r2SCAN meta-GGA run on C15 HfFe2 (Fd-3m), (111) surface, ending in half a plane of Hf over Fe and, on the other side, ending in half a plane of Hf over 3 Fe finished: surface energy averaged over both terminations = 2.78 J/m^2, tensile surface stress averaged over both faces and all in-plane directions = 2.1 N/m
r2SCAN meta-GGA run on HfMnGe (P-62m), (11-21) surface, ending in 2 Ge over 2 Hf and, on the other side, ending in MnGe over Hf finished: surface energy averaged over both terminations = 1.79 J/m^2, tensile surface stress averaged over both faces and all in-plane directions = 1.5 N/m
r2SCAN meta-GGA run on rhombohedral Y2Co17, (11-20) surface plane, terminated by a half-occupied layer of Co, with Co beneath and, on the other side, terminated by a half-occupied layer of Co, with Y2Co5 beneath finished: surface energy averaged over both terminations = 2.26 J/m^2, tensile surface stress averaged over both faces and all in-plane directions = 1.5 N/m
r2SCAN meta-GGA run on TaMnSi (P-62m), (11-21) surface, ending in 2 Si over 2 Ta and, on the other side, ending in MnSi over Ta finished: surface energy averaged over both terminations = 2.31 J/m^2, tensile surface stress averaged over both faces and all in-plane directions = 1.7 N/m
r2SCAN+rVV10 run on Sb8Te3 (#166), (01-12) surface plane, Sb-terminated, with Sb and Te beneath finished: surface energy averaged over both terminations = 0.51 J/m^2, tensile surface stress averaged over both faces and all in-plane directions = 1.0 N/m
r2SCAN meta-GGA run on Ca4AsNSe (#107), (103) surface plane, terminated by a half-occupied layer of Ca, with Se beneath and, on the other side, terminated by a half-occupied layer of Ca, with As beneath finished: surface energy averaged over both terminations = 0.92 J/m^2, tensile surface stress averaged over both faces and all in-plane directions = -0.1 N/m
r2SCAN meta-GGA run on La10Si8O3 (P6/mmm), (11-20) surface, ending in half a plane of Si over 2 La and, on the other side, ending in half a plane of Si over La4Si2O finished: surface energy averaged over both terminations = 1.01 J/m^2, tensile surface stress averaged over both faces and all in-plane directions = 1.2 N/m
r2SCAN meta-GGA run on Sc2MgZr (#123), (100) surface plane, terminated by 2 Sc, with MgZr beneath and, on the other side, MgZr-terminated, with 2 Sc beneath finished: surface energy averaged over both terminations = 1.39 J/m^2, tensile surface stress averaged over both faces and all in-plane directions = 1.3 N/m
r2SCAN meta-GGA run on Ca4ZnSn2 (R-3m), (01-12) surface, ending in Zn over 2 Ca and, on the other side, ending in 2 Ca over 2 Sn finished: surface energy averaged over both terminations = 0.58 J/m^2, tensile surface stress averaged over both faces and all in-plane directions = 0.8 N/m
r2SCAN meta-GGA run on Sr4Cu3Mn2O4S4 (#72), (011) surface plane, S-terminated, with Sr and Cu2O2 beneath and, on the other side, Mn-terminated, with S beneath finished: surface energy averaged over both terminations = 0.88 J/m^2, tensile surface stress averaged over both faces and all in-plane directions = 0.3 N/m
r2SCAN meta-GGA run on DySe (Fm-3m), (111) surface, ending in Dy over Se and, on the other side, ending in Se over Dy finished: surface energy averaged over both terminations = 1.07 J/m^2, tensile surface stress averaged over both faces and all in-plane directions = 0.7 N/m
r2SCAN+U run on Ba4MnSn3O12 (Im-3m), (211) surface, ending in half a plane of O over Ba2Sn2O2 and, on the other side, ending in half a plane of O over Ba2MnSnO2 finished: surface energy averaged over both terminations = 1.26 J/m^2, energy of filled surface states above the top of the valence band = 0.71 eV, tensile surface stress averaged over both faces and all in-plane directions = -0.3 N/m
r2SCAN meta-GGA run on CaWB3 (#11), (001) surface plane, B-terminated, with B beneath and, on the other side, Ca-terminated, with W beneath finished: surface energy averaged over both terminations = 2.15 J/m^2, tensile surface stress averaged over both faces and all in-plane directions = 0.0 N/m
r2SCAN meta-GGA run on SrLa3Cr4O12 (#8), (110) surface plane, terminated by 2 O, with O, SrLaCr2, O, 2 O, 2 O and O beneath and, on the other side, terminated by 2 O, with O and La2Cr2 beneath finished: surface energy averaged over both terminations = 1.45 J/m^2, tensile surface stress averaged over both faces and all in-plane directions = 0.9 N/m
r2SCAN meta-GGA run on HfZr2FeCu2Al3 (Amm2), (100) surface, ending in Cu2Al3 over HfZr2Fe and, on the other side, ending in HfZr2Fe over Cu2Al3 finished: surface energy averaged over both terminations = 2.08 J/m^2, tensile surface stress averaged over both faces and all in-plane directions = 0.7 N/m
r2SCAN meta-GGA run on MgZr3PdPt2Al2 (#38), (011) surface plane, Pt-terminated, with Zr, Zr, Pt and Al beneath and, on the other side, Mg-terminated, with ZrAl beneath finished: surface energy averaged over both terminations = 1.81 J/m^2, tensile surface stress averaged over both faces and all in-plane directions = 1.3 N/m
r2SCAN meta-GGA run on Sc5Co4Ni (#123), (100) surface plane, terminated by Co2Ni (out of Co4Ni), with 5 Sc beneath and, on the other side, terminated by 2 Co (out of Co4Ni), with 5 Sc beneath finished: surface energy averaged over both terminations = 2.04 J/m^2, tensile surface stress averaged over both faces and all in-plane directions = 0.4 N/m
r2SCAN meta-GGA run on YNi4As2 (P42/mnm), (110) surface, ending in 2 Ni over Ni2As and, on the other side, ending in Y2As2 over 2 Ni finished: surface energy averaged over both terminations = 1.52 J/m^2, tensile surface stress averaged over both faces and all in-plane directions = 2.0 N/m
r2SCAN meta-GGA run on MgZrNi2Bi2 (I-42d), (101) surface, ending in Ni over MgBi and, on the other side, ending in MgBi over Ni finished: surface energy averaged over both terminations = 1.26 J/m^2, tensile surface stress averaged over both faces and all in-plane directions = 1.0 N/m
r2SCAN+rVV10 run on C8H10K4O13 (#5), (20-1) surface plane, H-terminated, with O beneath and, on the other side, K-terminated, with KO beneath finished: surface energy averaged over both terminations = 0.32 J/m^2, energy of filled surface states above the top of the valence band = 0.28 eV, tensile surface stress averaged over both faces and all in-plane directions = 0.3 N/m
r2SCAN meta-GGA run on Ti4AgIn5 (#123), (001) surface plane, Ag-terminated, with In beneath and, on the other side, In-terminated, with Ti, In and Ti beneath finished: surface energy averaged over both terminations = 0.94 J/m^2, tensile surface stress averaged over both faces and all in-plane directions = 0.4 N/m
r2SCAN meta-GGA run on YNi4B (#191), (10-11) surface plane, Y-terminated, with Ni beneath and, on the other side, Ni-terminated, with Ni and 2 Ni beneath finished: surface energy averaged over both terminations = 2.18 J/m^2, tensile surface stress averaged over both faces and all in-plane directions = 1.7 N/m
r2SCAN meta-GGA run on Ca4Ir8As7 (#11), (10-1) surface plane, Ir-terminated, with Ca beneath and, on the other side, As-terminated, with Ir, Ca, CaIr2As, As, Ir, Ir, As, CaIr2As, Ca, Ir, As and CaIr beneath finished: surface energy averaged over both terminations = 1.10 J/m^2, tensile surface stress averaged over both faces and all in-plane directions = 0.8 N/m
r2SCAN meta-GGA run on ThAu2 (#191), (0001) surface plane, Th-terminated, with 2 Au beneath and, on the other side, terminated by 2 Au, with Th beneath finished: surface energy averaged over both terminations = 1.25 J/m^2, tensile surface stress averaged over both faces and all in-plane directions = 0.0 N/m